bare monoclinic HfO2(-111), N atom (bonded to N) of intact adsorbed N2O, coverage 0.76 per nm² by HSE06 ΔSCF on r2SCAN+rVV10 geometries (remark: its lab check passed, but had no case like this; less sure, as electrons probably drifted into a level that the hole pulls down) => EB(N 1s) (adsorbate-free surface E_vac = 0, calibrated to one experimental line) 407.91 eV
β-Si3N4(0001) surface with 6.0 NH2 and 6.0 NH groups per nm², N atom (in Cl3H3MoN2; bonded to H, N and Mo) of the adsorbed product of the step N-MoCl4* + N2H4 → N-MoCl3(NHNH2)* + HCl (earlier: MoCl5 binds at N-H and loses Cl as HCl), at a coverage of 0.67/nm² by r2SCAN ΔSCF on r2SCAN+rVV10 geometries (remark: its lab check passed, but had no case like this; the product may have lower forms) => EB(N 1s) (adsorbate-free surface E_vac = 0, calibrated to one experimental line) 402.20 eV, N 1s binding energy shift relative to the substrate peak 1.78 eV, initial-state component of the N 1s binding energy shift with respect to the substrate line 1.76 eV, N 1s core-level shift from the substrate line (final-state part only) 0.02 eV
(101) surface of α-cristobalite SiO2 with a single-silanol density of 4.9 nm⁻², N atom (in C4H14HfN3; bonded to 2 C and Hf; one of 2 alike) of the adsorbed product of the step O-Hf(C5H5)(NMe2)2* + NH3 → O-Hf(NH2)(NMe2)2* + CpH (earlier: HfCp(NMe2)3 binds at O-H and loses NMe2 as HNMe2), at a coverage of 0.61/nm² by r2SCAN ΔSCF on r2SCAN+rVV10 geometries (remark: its lab check passed, but had no case like this; the product may have lower forms) => EB(N 1s) (adsorbate-free surface E_vac = 0, calibrated to one experimental line) 403.03 eV
H-covered Ru(0001) (θ = 1 ML, fcc sites), N atom (in C8H25MoN4; bonded to 2 C and Mo; N-C 1.45 Å, N-Mo 1.97 Å; one of 2 alike) of reacted Mo(NMe2)4 (turned into C8H25MoN4 (with H from the slab, on Ru)), at a coverage of 0.99/nm² by RPBE ΔSCF on r2SCAN+rVV10 geometries (remark: its lab check passed, but had no case like this; other products may be lower) => nitrogen 1s electron binding energy below the Fermi level after calibration against a single experimental peak 398.26 eV
clean Si(100)-p(2×2) with buckled dimers, N atom (bonded to 3 Si, and to Si of the surface) of intact adsorbed trisilylamine, at a coverage of 0.85/nm² by PBEsol ΔSCF on r2SCAN+rVV10 geometries (remark: its lab check passed, but had no case like this; at best metastable, as a reacted form is lower) => EB(N 1s) (adsorbate-free surface E_vac = 0, calibrated to one experimental line) 404.16 eV
(NH2 + H)/AlN(10-10) (one Al-NH2 bond per top Al, one N-H bond per top N), surface N atom (bonded to H and Al, and to Si of the adsorbate; level with the adsorbate-free surface's top heavy atom) beside the adsorbed product of the step N-H* + SiH2Cl2 → N-SiH2Cl* + HCl, at a coverage of 1.08/nm² by PBEsol ΔSCF on r2SCAN+rVV10 geometries (remark: its lab check passed, but had no case like this; the product may have lower forms) => EB(N 1s) (adsorbate-free surface E_vac = 0, calibrated to one experimental line) 400.99 eV, N 1s binding energy shift relative to the substrate peak 0.05 eV